Calculated properties

Formula, Space group, Method, Result
Ca₃Mg₄Sn₄, Immm, DFT-r2SCAN, density 3.95 g/cc; energy above the convex hull of competing phases 14 meV atom⁻¹; atomization energy per atom 2.93 eV/atom; DOS at E_F 0.13 per eV per atom
Sc2OsPd, Fm-3m, r²SCAN+rVV10, density 9.57 g/cc; energy above the convex hull of competing phases 49 meV atom⁻¹; atomization energy per atom 6.08 eV/atom; DOS at E_F 0.26 per eV per atom
Ni2GaAl2, P-3m1, DFT-r2SCAN, density 5.91 g/cc; energy above the convex hull of competing phases 10 meV atom⁻¹; atomization energy per atom 4.43 eV/atom; DOS at E_F 0.25 per eV per atom
MgCd₂O₃, Cmc2₁, DFT-r2SCAN, density 5.64 g/cc; energy above the convex hull of competing phases 85 meV atom⁻¹; atomization energy per atom 3.81 eV/atom